Calculated properties

| Formula | Space group | System | Functional | D(E) averaged from about 0.2 eV below to about 0.2 eV above E_F [states/eV per atom] |
|---|---|---|---|---|
| CaInAs | P4/nmm | (100) surface, 12.5 Å thick layer | DFT (r2SCAN) | 0.287 |
| HfZrCu6 | R-3 | - | hybrid DFT (HSE06) | 0.545 |
| MgZrNi2 | - | (010) thin film, approximately 10 Å thick, indexed in the unit cell of the ordered structure | DFT (r2SCAN) | 0.723 |
| layered perovskite distrontium ruthenate | - | (100) surface, 3.8 Å thick layer | DFT (r2SCAN) | 0.705 |